DFT results

Formula; Symmetry; Case; Method; Remark; Result; expt.
triclinic SnGe3; P1; neutral Ge_Sn center (next to 3 Ge and 1 Sn), 24-atom supercell, Sn-rich conditions; r2SCAN; -; ΔE_f -0.2 eV; -
Au3Cu; Pm-3m; -; RPBE; -; "mean density of states in a window of roughly ±0.2 eV centred on E_F 0.316 states/eV per atom; average band velocity magnitude at E_F 8.376 10⁵ m/s"; -
In3Te2S; -; nanosheet; PET-OMat-S (machine-learned potential); doubtful: the cell and its end members may not have kept one structure; ΔE_mix vs. isostructural 2D InTe and 2D InS 5.834 meV atom⁻¹; -
PbCdTe2; R-3m; -; PBEsol; -; V/N 30 A^3/atom; -
monoclinic HZO; Pc; (010)-oriented surface, thickness t = 15.1 Å; HSE06@PBE; -; calculated lowest direct band-gap energy E_dir 5.363 eV; -
orthorhombic MnPBr; Pca2_1; -; PBE; not the ground state; V/N 17 A^3/atom; -
monoclinic Ni2CoMg6; P2; -; PBEsol; -; "average nearest-neighbor distance around Ni (CN = 10) 2.629 Å; average nearest-neighbor distance around Co (CN = 10) 2.628 Å"; -
alpha-chromium; -; (111)-oriented surface, thickness t = 7.3 Å; r2SCAN; -; γ_surf 3.8 J/m^2; Cr (bcc, Im-3m): mean surface energy 2.2 J/m²
tetragonal SnHfSi2O8; I-4m2; neutral Si_Sn center, 48 atoms/cell; HSE06@PBE; -; "calculated max. energy gap near E_F 3.997 eV; calculated E_gap (HOMO-LUMO) 3.997 eV"; -
LaYAl2O6; R32; neutral O vacancy (5-fold site), 40-atom cell; HSE06@PBE; -; "calculated max. energy gap near E_F 3.133 eV; calculated E_gap (HOMO-LUMO) 2.825 eV"; -
laffittite (HgAgAsS3); -; -; PBEsol; doubtful; directionally averaged hole effective mass (harmonic mean) 0.808 m0; -
PdAgCuIn; P3m1; (11-20) surface, 7.6 Å film; PBE; -; calculated band gap 0.0 eV; -
rhombohedral antimony; R-3m; (11-20)-oriented surface, thickness t = 10.8 Å; PBEsol; -; calculated band gap 0.0 eV; bulk Sb (amorphous): band gap 0.1 eV
WMoO6; P4mm; neutral O vacancy (next to 1 Mo), 32-atom cell; PBEsol; -; "average outward movement of the atoms coordinating the defect site 0.441 Å; maximum displacement of a host atom from its unrelaxed position 0.441 Å"; -
η-Hf3N2; R-3m; neutral V_Hf center (3-fold site), 35 atoms/cell; PBE; -; mean density of states in a window of roughly ±0.4 eV centred on E_F 0.457 states/eV per atom; -
trigonal Al2NP; P3m1; (11-20)-oriented surface, thickness t = 6.9 Å; SevenNet-0 (machine-learned potential); -; γ_surf 0.6 J/m^2; -
tetragonal Heusler Rh2FeSb; -; -; PBE; -; magnetization M 0.8 μB per atom; Rh2FeSb (phase not stated): saturation moment per atom 0.7 μB (77 K, in 7 kOe)
FeCoB2; Pmn21; -; PBE; -; "mean density of states in a window of roughly ±0.4 eV centred on E_F 0.670 states/eV per atom; near-E_F spin polarization -50.71 %; largest local magnetic moment (spin contribution) 1.152 μB"; -
Ta2WCN2; Amm2; (010) surface, 4.4 Å film; vdW-DF; -; work function 3.9 eV; -
cubic In3La; Pm-3m; (111)-oriented surface, thickness t = 8.2 Å; SevenNet-l3i5 (machine-learned potential); -; γ_surf 0.5 J/m^2; -
CsCl-type AgLi; Pm-3m; (110)-oriented surface, thickness t = 6.7 Å; PET-MAD-S 1.6 (machine-learned potential); -; γ_surf 0.7 J/m^2; -
epsilon-iron monosilicide; -; (001)-oriented surface, thickness t = 4.4 Å; r2SCAN; -; work function 4.3 eV; -
Se; P3121; Bi substituting for Se, under +3% of biaxial strain in the (0001) plane, 1 in 27; PBE+D3(BJ); -; "lattice parameter a 4.183 Å; unit-cell parameter c 5.064 Å; average bond length at the dopant site (2 nearest neighbors) 2.751 Å; change in average atomic volume 0.292 %"; -
aluminum phosphide; -; (110) slab, thickness: approx. 12 Å; HSE06@PBE; -; IP 6.2 eV; -